First-principles data

## Pb4SnS4Te [No. 160], (11-20) surface plane, t_film = 6.3 Å
DFT-r2SCAN results
remark: doubtful: the cells may differ in a second way, such as a distortion that only some of them made, so their differences needn't come from the stated change
CBM depth below vacuum: 3.83 eV

## MgC2 [P42/mnm], (110) surface, 5.5 Å film
DFT (LDA) results
CBM depth below vacuum: 3.53 eV

## CdHg2Zn2Te5 (cadmium mercury zinc telluride) [No. 5], (100) surface plane, t_film = 20.0 Å
vdW-DF3-opt2 results
CBM depth below vacuum: 4.79 eV

## CsMgI3 (cesium magnesium iodide) [No. 194], (10-10) surface plane, t_film = 14.1 Å
DFT-HSE06 results
CBM depth below vacuum: 1.57 eV

## BaMgO2 (barium magnesium oxide) [No. 62], (010) surface plane, t_film = 5.2 Å
DFT-PBEsol results
CBM depth below vacuum: 1.79 eV

## Pb5S4Te [No. 71], (010) surface plane, t_film = 12.1 Å
DFT-HSE06 results
CBM depth below vacuum: 3.04 eV

## In5AsSb4 [No. 44], (010) surface plane, t_film = 11.4 Å
r2SCAN+rVV10 results
CBM depth below vacuum: 4.07 eV

## WMo2Se3Te3, neutral antisite selenium on the tellurium sublattice (next to 2 Mo and 1 W) in a sheet, 27-atom host supercell
vdW-DF-C09 results
remark: doubtful
CBM depth below vacuum: 3.77 eV

## RbMgCrBr6 [P312], (11-20) surface, 13.3 Å film
DFT-HSE06 results
CBM depth below vacuum: 5.01 eV

## 4H-AgI, two-dimensional structure, 4-layer
r2SCAN+D3(BJ) results
CBM depth below vacuum: 3.88 eV

## PbZnSeTe [P3m1], sheet, 3 layers
HSE06+D3 results
remark: doubtful
CBM depth below vacuum: 4.45 eV

## RbKBi2O4 (rubidium potassium bismuth oxide) [No. 5], (100) surface plane, t_film = 9.8 Å
HISS+SOC results
CBM depth below vacuum: 2.62 eV

## Ga3B2NP4 [No. 160], (11-20) surface plane, t_film = 6.9 Å
r2SCAN+SOC results
CBM depth below vacuum: 4.33 eV

## FeF2 (iron fluoride), slab cut parallel to the (001) plane, roughly 10 Å in thickness, outermost F sites occupied by Cl
HSE12s results
remark: doubtful: the result may owe much to the strain of another method's geometry
CBM depth below vacuum: 3.28 eV

## HgGaTeI [No. 156], two-dimensional structure, 3-layer
HSE06+D3 results
remark: doubtful
CBM depth below vacuum: 3.62 eV

## PbCN2 [No. 62], two-dimensional structure, layer number N = 1
HSE12s results
CBM depth below vacuum: 2.00 eV

## Cd3STe2 [No. 156], (11-20) surface plane, t_film = 11.1 Å
DFT-r2SCAN results
CBM depth below vacuum: 4.01 eV

## HfS2 (hafnium sulfide) [No. 166], two-dimensional structure, layer number N = 1
MGGAC results
CBM depth below vacuum: 5.18 eV

## AcLaS4 (actinium lanthanum sulfide) [No. 8], (010) surface plane, t_film = 12.9 Å
HISS+SOC results
CBM depth below vacuum: 2.21 eV

## Pb4SnS5 (lead tin sulfide) [No. 87], (100) surface plane, t_film = 13.9 Å
r2SCAN+rVV10 results
CBM depth below vacuum: 3.95 eV

## K2PdS2 (potassium palladium sulfide) [No. 36], (010) surface plane, t_film = 5.7 Å
DFT-PBEsol results
CBM depth below vacuum: 1.83 eV

## TaVO5 [P4/n], (100) surface, 10.2 Å film
DFT-r2SCAN results
remark: doubtful: the cell's symmetry or starting geometry may have kept it from a lower structure
CBM depth below vacuum: 5.76 eV

## KAuO2 (potassium gold oxide) [No. 63], (100) surface plane, t_film = 6.5 Å
DFT-HSE06 results
CBM depth below vacuum: 2.25 eV

## HC2N3 [No. 36], (110) surface plane, t_film = 11.6 Å
r2SCAN+D3(BJ)-ATM results
CBM depth below vacuum: 3.46 eV

## Zr2Se3Te [No. 9], two-dimensional structure, layer number N = 1
r2SCAN+rVV10 results
CBM depth below vacuum: 5.04 eV

## BaTiH4 (barium titanium hydride) [No. 166], (11-20) surface plane, t_film = 5.2 Å
DFT-HSE06 results
remark: doubtful
CBM depth below vacuum: 1.36 eV

## MgCd4O5 (magnesium cadmium oxide) [No. 87], (001) surface plane, t_film = 4.6 Å
HSE12 results
CBM depth below vacuum: 3.64 eV

## BaVS3 (barium vanadium sulfide) [No. 36], (010) surface plane, t_film = 5.7 Å
DFT-HSE06 results
remark: doubtful
CBM depth below vacuum: 3.72 eV

## Ga3Al2PSb4 [No. 160], (11-20) surface plane, t_film = 8.5 Å
DFT-r2SCAN results
CBM depth below vacuum: 3.99 eV

## ScTeI, two-dimensional structure
DFT (LDA) results
CBM depth below vacuum: 4.69 eV

## Cd5Se4Te [I-4], (100) surface, 9.7 Å film
DFT-PBEsol results
CBM depth below vacuum: 4.53 eV

## zircon-type HoPO4, (110) surface plane, t_film = 4.9 Å
r2SCAN+SOC results
CBM depth below vacuum: 5.10 eV